Calculated properties

DFT-HSE06 gives InTaN2 (Pna21) a calculated smallest direct gap of 2.76 eV and a calculated fundamental gap including spin–orbit effects of 2.63 eV.

DFT-HSE06 predicts that Li2ZnSiTe4 (I-4) has a calculated smallest direct gap of 2.66 eV, a calculated fundamental gap including spin–orbit effects of 2.22 eV, a mass per unit volume of 4.37 g/cm³ and an E_hull (compound itself excluded from the hull) of -8 meV/atom.

HSE06+D3 predicts that rhombohedral NH₄Cu₃W₂S₈ (R3m) has a calculated smallest direct gap of 2.55 eV, a calculated fundamental gap including spin–orbit effects of 2.42 eV, a mass per unit volume of 3.54 g/cm³ and an E_hull (compound itself excluded from the hull) of 162 meV/atom.

DFT-HSE06 predicts that rhombohedral SrZrN₂ (R3̄m) has a calculated smallest direct gap of 1.73 eV and a calculated fundamental gap including spin–orbit effects of 1.15 eV.

DFT-HSE06 gives triclinic Li₁₆Zn₈Ge₈O₃₁(O₂) (P1) a calculated smallest direct gap of 4.34 eV and a calculated fundamental gap including spin–orbit effects of 4.24 eV.

DFT-HSE06 predicts that tetragonal NaCa₃SiS₃ (P4̄2m) has a calculated smallest direct gap of 1.07 eV.

HSE06+D3 predicts that Tl2Bi4PtO8 (P-1) has a calculated smallest direct gap of 2.64 eV, a calculated fundamental gap including spin–orbit effects of 1.95 eV, a mass per unit volume of 9.81 g/cm³ and an E_hull (compound itself excluded from the hull) of 70 meV/atom.

DFT-HSE06 gives orthorhombic disodium metasilicate (Na₂SiO₃) (Cmc2₁) a calculated smallest direct gap of 5.79 eV.

DFT-HSE06 predicts that BaSrBiScO6 (I-4) has a calculated smallest direct gap of 3.52 eV.

DFT-HSE06 gives triclinic BAs₃N (P1) a calculated smallest direct gap of 2.05 eV and a calculated fundamental gap including spin–orbit effects of 2.01 eV.

DFT-HSE06 gives tetragonal Bi₃O₂S₂I (I4mm) a calculated smallest direct gap of 1.31 eV.

DFT-HSE06 predicts that tetragonal BaCa(O₂)₂ (P4/mbm) has a calculated smallest direct gap of 3.61 eV and a calculated fundamental gap including spin–orbit effects of 3.61 eV.